Ca2IrCuC (calcium iridium copper carbide) (P4/mmm)
functional: PBEsol
formation energy per atom: -0.1 eV atom⁻¹

PdB (P4/nmm)
functional: r2SCAN
phonon resistivity ρph perpendicular to c at T = 300 K: 13.15 uOhm cm
phonon-limited electrical resistivity ρc at 300 K: 21.94 uOhm cm
electron-phonon coupling constant λ: 0.626
electron mean free path λ (300 K): 8.571 nm

Rb2MnSnS4 (I-42m)
functional: N12
cell volume per atom: 26 Å³ per atom

Zn2ScSbS3O3 (P1)
functional: AM05
directionally averaged hole effective mass (harmonic mean): 1.321 m_e

Co-Al compound CoAl5 (I4/mcm)
functional: PBEsol
formation energy per atom: -0.3 eV atom⁻¹

Hf4Au4InGa3 (P-43m), at 3 GPa
functional: HSE06
cell volume per atom: 20 Å³ per atom

SrLaZr2O6 (strontium lanthanum zirconium oxide) (I-42m)
functional: r2SCAN
formation energy per atom: -3.5 eV atom⁻¹

Al3B3As4Sb2 (P3m1), (0001) in-plane biaxial strain of -0.75%
functional: r2SCAN
cell volume per atom: 20 Å³ per atom